Simulation summary

amorphous mixed oxide of indium, gallium and zinc in the atomic proportions 3:2:1, In atom (bonded to 5 O; 3.89 Å from the defect) at an O vacancy holding two H (charge 0; as two H on metals; the missing O was bonded to 2 In, 1 Ga and 1 Zn; nearest metals Zn at 1.7 Å, Ga at 2.0 Å, In at 2.8 Å, In at 2.8 Å and In at 3.2 Å) by HSE06 on r²SCAN geometries (remark: such values missed their lab check, which had only other elements; a learned potential made the glass; includes a lasting rearrangement of the glass) → ¹¹⁵In nuclear quadrupole coupling constant (C_Q) 284 MHz
a-InZnO (In:Zn = 5:1), In atom (bonded to 5 O; 3.76 Å from the defect) at an O vacancy (charge 0; the missing O was bonded to 3 In; nearest metals In at 1.7 Å, In at 1.8 Å, In at 2.1 Å, In at 3.5 Å and In at 3.8 Å) by LAK on r²SCAN geometries (remark: such values missed their lab check, which had only other elements; a learned potential made the glass; it may ionize in a larger cell; the sign means little, as η is near 1) → ¹¹⁵In nuclear quadrupole coupling constant (C_Q) -77 MHz
amorphous In-Ga oxide (In:Ga = 3:1), In atom (bonded to 6 O at 2.09 to 2.25 Å) (the lower in coupling of 2 such), defect-free, quenched sample 6 by r²SCAN with semicore states (remark: such values missed their lab check, which had only other elements; a learned potential made the glass) → ¹¹⁵In nuclear quadrupole coupling constant (C_Q) -127 MHz
In2O3 (amorphous), In atom (bonded to 5 O at 2.03 to 2.21 Å), defect-free, quenched sample 7 by r²SCAN with semicore states (remark: such values missed their lab check, which had only other elements; a learned potential made the glass) → ¹¹⁵In nuclear quadrupole coupling constant (C_Q) -196 MHz
a-InGaO (In:Ga = 2:1), In atom (bonded to 6 O; 2.85 Å from the defect) at interstitial H (charge +1; as a hydroxyl; nearest metals In at 2.5 Å, Ga at 2.6 Å, In at 2.6 Å, Ga at 2.8 Å and In at 2.8 Å) by r²SCAN (remark: such values missed their lab check, which had only other elements; a learned potential made the glass; the sign means little, as η is near 1) → ¹¹⁵In nuclear quadrupole coupling constant (C_Q) -230 MHz, asymmetry parameter of the nuclear quadrupole interaction 0.99
amorphous In-Ga-Zn oxide (In:Ga:Zn = 2:3:1), In atom (bonded to 5 O at 2.02 to 2.51 Å), defect-free, quenched sample 4 by LAK on r²SCAN geometries (remark: such values missed their lab check, which had only other elements; a learned potential made the glass) → ¹¹⁵In nuclear quadrupole coupling constant (C_Q) 128 MHz
a-InZnO (In:Zn = 1:2), In atom (bonded to 6 O; 2.54 Å from the defect) at an O vacancy holding two H (charge +2; as one H on metal and a hydroxyl; the missing O was bonded to 2 In and 2 Zn; nearest metals Zn at 1.9 Å, In at 2.4 Å, Zn at 2.7 Å, In at 2.7 Å and Zn at 3.1 Å) by LAK on r²SCAN geometries (remark: such values missed their lab check, which had only other elements; a learned potential made the glass) → ¹¹⁵In nuclear quadrupole coupling constant (C_Q) -139 MHz
amorphous mixed oxide of indium, gallium and zinc in the atomic proportions 1:4:1, In atom (bonded to 6 O at 2.12 to 2.27 Å), defect-free, quenched sample 7 by r²SCAN with semicore states (remark: such values missed their lab check, which had only other elements; a learned potential made the glass) → ¹¹⁵In nuclear quadrupole coupling constant (C_Q) 125 MHz
a-InGaO (In:Ga = 1:2), In atom (bonded to 6 O; 2.64 Å from the defect) at interstitial H (charge -1; as a hydroxyl; nearest metals In at 2.5 Å, In at 2.5 Å, Ga at 2.5 Å, Ga at 2.6 Å and In at 2.6 Å) by r²SCAN (remark: such values missed their lab check, which had only other elements; a learned potential made the glass; metals trap two of the electrons, and in HSE06 such forms are almost never as stable as charge +1) → ¹¹⁵In nuclear quadrupole coupling constant (C_Q) 115 MHz, asymmetry parameter of the nuclear quadrupole interaction 0.40
amorphous mixed oxide of indium, gallium and zinc in the atomic proportions 2:1:2, In atom (bonded to 5 O; 3.70 Å from the defect) at an O vacancy (charge 0; the missing O was bonded to 2 In, 1 Ga and 1 Zn; nearest metals Zn at 1.5 Å, Ga at 1.6 Å, In at 2.7 Å, In at 2.7 Å and Zn at 3.2 Å) by LAK on r²SCAN geometries (remark: such values missed their lab check, which had only other elements; a learned potential made the glass) → ¹¹⁵In nuclear quadrupole coupling constant (C_Q) 201 MHz
amorphous mixed oxide of indium, gallium and zinc in the atomic proportions 3:1:1, In atom (neighbours O at 2.13, 2.13, 2.16, 2.20 and 2.31 Å; H at 2.02 Å; nearest metal Ga at 3.02 Å; 2.02 Å from the defect) at an O vacancy holding one H (charge -1; as H on metal; the missing O was bonded to 4 In; nearest metals In at 2.2 Å, In at 2.3 Å, In at 2.5 Å, In at 2.6 Å and Ga at 3.5 Å) by HSE06 on r²SCAN geometries (remark: such values missed their lab check, which had only other elements; a learned potential made the glass; it may ionize in a larger cell; metals trap two of the electrons, and in HSE06 such forms are almost never as stable as charge +1) → ¹¹⁵In nuclear quadrupole coupling constant (C_Q) 162 MHz, asymmetry parameter of the nuclear quadrupole interaction 0.26
amorphous mixed oxide of indium, gallium and zinc in the atomic proportions 2:1:3, In atom (bonded to 6 O at 2.06 to 2.54 Å), defect-free, quenched sample 3 by LAK on r²SCAN geometries (remark: such values missed their lab check, which had only other elements; a learned potential made the glass) → ¹¹⁵In nuclear quadrupole coupling constant (C_Q) 346 MHz
amorphous In-Ga-Zn oxide (In:Ga:Zn = 10:1:1), In atom (bonded to 5 O; 2.78 Å from the defect) at an O vacancy holding two H (charge +2; as one H on metal and a hydroxyl; the missing O was bonded to 3 In and 1 Ga; nearest metals Ga at 1.8 Å, In at 2.2 Å, In at 2.5 Å, In at 2.8 Å and In at 3.6 Å) by HSE06 on r²SCAN geometries (remark: such values missed their lab check, which had only other elements; a learned potential made the glass; includes a lasting rearrangement of the glass; the sign means little, as η is near 1) → ¹¹⁵In nuclear quadrupole coupling constant (C_Q) 141 MHz
a-InGaO (In:Ga = 1:1), In atom (bonded to 5 O at 2.12 to 2.26 Å), defect-free, quenched sample 5 by r²SCAN with semicore states (remark: such values missed their lab check, which had only other elements; a learned potential made the glass; the sign means little, as η is near 1) → ¹¹⁵In nuclear quadrupole coupling constant (C_Q) 272 MHz
amorphous mixed oxide of indium, gallium and zinc in the atomic proportions 3:1:2, In atom (bonded to 6 O; 3.62 Å from the defect) at interstitial H (charge -1; as a hydroxyl; nearest metals Zn at 2.4 Å, Zn at 2.5 Å, Ga at 2.9 Å, Ga at 3.2 Å and In at 3.3 Å) by r²SCAN (remark: such values missed their lab check, which had only other elements; a learned potential made the glass; it may ionize in a larger cell; metals trap two of the electrons, and in HSE06 such forms are almost never as stable as charge +1; includes a lasting rearrangement of the glass; the sign means little, as η is near 1) → ¹¹⁵In nuclear quadrupole coupling constant (C_Q) 54 MHz, asymmetry parameter of the nuclear quadrupole interaction 0.98
amorphous mixed oxide of indium, gallium and zinc in the atomic proportions 1:3:2, In atom (bonded to 5 O and 1 H; to 5 O without the defect; 2.29 Å from the defect) at interstitial H (charge -1; as H on metal; nearest metals In at 1.8 Å, In at 2.3 Å, Ga at 2.4 Å, Ga at 2.7 Å and Ga at 3.1 Å) by r²SCAN (remark: such values missed their lab check, which had only other elements; a learned potential made the glass; usually not the lowest form at this charge; includes a lasting rearrangement of the glass) → ¹¹⁵In nuclear quadrupole coupling constant (C_Q) 218 MHz, asymmetry parameter of the nuclear quadrupole interaction 0.81
a-InGaO (In:Ga = 1:5), In atom (bonded to 4 O; 3.52 Å from the defect) at interstitial H (charge +1; as a hydroxyl; nearest metals Ga at 2.5 Å, Ga at 2.6 Å, In at 2.8 Å, Ga at 2.8 Å and Ga at 2.8 Å) by HSE06 on r²SCAN geometries (remark: such values missed their lab check, which had only other elements; a learned potential made the glass; includes a lasting rearrangement of the glass; the sign means little, as η is near 1) → ¹¹⁵In nuclear quadrupole coupling constant (C_Q) 242 MHz
a-InZnO (In:Zn = 2:1), In atom (bonded to 6 O; 3.30 Å from the defect) at interstitial H (charge +1; as a hydroxyl; nearest metals In at 2.6 Å, In at 2.7 Å, In at 2.7 Å, Zn at 2.8 Å and In at 2.9 Å) by LAK on r²SCAN geometries (remark: such values missed their lab check, which had only other elements; a learned potential made the glass; includes a lasting rearrangement of the glass) → ¹¹⁵In nuclear quadrupole coupling constant (C_Q) 180 MHz
amorphous mixed oxide of indium, gallium and zinc in the atomic proportions 1:2:1, In atom (bonded to 4 O; to 6 O without the defect; 3.38 Å from the defect) at an O vacancy holding one H (charge +1; as H on metal; the missing O was bonded to 1 In and 2 Ga; nearest metals Ga at 1.8 Å, Ga at 2.2 Å, In at 3.3 Å, In at 3.4 Å and Ga at 3.5 Å) by LAK on r²SCAN geometries (remark: such values missed their lab check, which had only other elements; a learned potential made the glass) → ¹¹⁵In nuclear quadrupole coupling constant (C_Q) -287 MHz
a-InZnO (In:Zn = 1:1), In atom (neighbours O at 2.10, 2.12, 2.18, 2.21, 2.24 and 2.27 Å; nearest metal Zn at 3.14 Å; 3.05 Å from the defect) at interstitial H (charge +1; as a hydroxyl; nearest metals In at 2.6 Å, In at 2.7 Å, In at 2.8 Å, Zn at 3.0 Å and In at 3.1 Å) by HSE06 on r²SCAN geometries (remark: such values missed their lab check, which had only other elements; a learned potential made the glass) → ¹¹⁵In nuclear quadrupole coupling constant (C_Q) 158 MHz, asymmetry parameter of the nuclear quadrupole interaction 0.50
amorphous mixed oxide of indium, gallium and zinc in the atomic proportions 5:1:3, In atom (bonded to 5 O at 2.07 to 2.29 Å) (the lower in coupling of 2 such), defect-free, quenched sample 6 by LAK on r²SCAN geometries (remark: such values missed their lab check, which had only other elements; a learned potential made the glass) → ¹¹⁵In nuclear quadrupole coupling constant (C_Q) -200 MHz
low-density a-InGaZnO4 (ρ = 5.24 g/cm³), In atom (with a share of the trapped electrons; neighbours O at 2.10, 2.20, 2.25 and 2.63 Å; nearest metal In at 2.83 Å; 4.36 Å from the defect) at interstitial H (charge -1; as a hydroxyl; nearest metals Zn at 2.5 Å, Zn at 2.6 Å, In at 2.8 Å, Ga at 2.9 Å and Zn at 3.1 Å) by HSE06 on r²SCAN geometries (remark: such values missed their lab check, which had only other elements; a learned potential made the glass; the structure isn't a minimum in HSE06; metals trap two of the electrons, and in HSE06 such forms are almost never as stable as charge +1) → ¹¹⁵In nuclear quadrupole coupling constant (C_Q) -386 MHz, asymmetry parameter of the nuclear quadrupole interaction 0.73
a-InZnO (In:Zn = 1:3), In atom (with a share of the trapped electrons; neighbours O at 2.12, 2.18, 2.28 and 2.30 Å; nearest metal Zn at 2.86 Å; 1.71 Å from the defect) at an O vacancy with one H 2.4 Å away (charge -1; as H on metal; the missing O was bonded to 1 In and 3 Zn; the metals nearest to the vacant site are In at 1.7 Å, Zn at 1.8 Å, Zn at 2.0 Å, Zn at 2.3 Å and In at 3.3 Å) by HSE06 on r²SCAN geometries (remark: such values missed their lab check, which had only other elements; a learned potential made the glass; it may ionize in a larger cell; metals trap two of the electrons, and in HSE06 such forms are almost never as stable as charge +1) → ¹¹⁵In nuclear quadrupole coupling constant (C_Q) -278 MHz, asymmetry parameter of the nuclear quadrupole interaction 0.86